r²SCAN ΔSCF on r²SCAN+rVV10 geometries run on clean monoclinic HfO2(001) surface, surface Hf atom (bonded to 5 O, and to F of the adsorbate; 0.9 Å below the adsorbate-free surface's top heavy atom) beside intact adsorbed WF6, coverage 0.95 per nm² (remark: its lab check passed, but had no case like this; the surface is metastable, as it has a lower form; its calibration, in a metal, may not carry over; at best metastable, as a reacted form is lower; a bond of the surface opens; less sure for a transition metal in a compound) finished: Hf 4f7/2 binding energy (referenced to the vacuum level of the adsorbate-free surface, calibrated to one measured line) = 22.24 eV